Simulation summary

| Crystal | System | Theory | Remark | Result |
|---|---|---|---|---|
| hydrolysis of the In–As bond in the InAs cluster model In(OH)2(H2O)-AsH2 by H2O in aqueous solution | pure-water hydrolysis, 3 explicit water molecules added | DLPNO-CCSD(T)/CBS//B3LYP-D4 plus ωB97M-V/SMD solvation | this method missed its lab check; includes the metal's uptake of water; the metal may hold too few waters | Gibbs energy of the reactant complex relative to the separated reactants (25 °C) 5.0 kJ/mol; Gibbs energy of the first transition state relative to the separated reactants (H transfer, 25 °C) 107.7 kJ/mol; Gibbs energy of the intermediate relative to the separated reactants (with the bond whole and no new group other than water on the metal, 25 °C) 46.1 kJ/mol; Gibbs energy of the second transition state relative to the separated reactants (In-As breaks, 25 °C) 60.6 kJ/mol; Gibbs energy of the product complex relative to the separated reactants (25 °C) 50.9 kJ/mol |
| amorphous Al2O3 with 7.2 OH per nm² | C atom (bonded to N and 2 C; one of 2 alike) of intact adsorbed benzotriazole, coverage 0.90 per nm² | PBEsol ΔSCF on r²SCAN+rVV10 geometries | its lab check passed, but had no case like this; one small patch, and a learned potential made the glass; the surface is metastable, as it has a lower form | core-level C 1s binding energy (from the vacuum level of the adsorbate-free surface, calibrated to one measured line) 291.36 eV |
| bare (010) surface of NiSi (space group Pnma, b < a and b < c) | Si atom (bonded to 4 Cl, and to Si of the surface) of intact adsorbed SiCl4, areal coverage of 0.89 per square nanometer | r²SCAN on r²SCAN+rVV10 geometries | the thin slab distorts; the surface is metastable, as it has a lower form; at best metastable, as a reacted form is lower | Bader charge of Si (ground state) 1.70 e; Bader charge of Si (with the core hole, counting its charge) 1.00 e; adsorbate's gain of Bader electrons with the core hole (which overstates the charge transfer) 0.94 |
| decomposition of surface-bound SiH3OH to surface-bound SiH3 and OH on silicon-terminated Mo3Si(110) | - | optB88-vdW//rev-vdW-DF2 | the same calculation in rev-vdW-DF2 missed its lab check | activation barrier from the adsorbed reactant 0.35 eV; energy of the transition state relative to the gas-phase reactant -1.08 eV |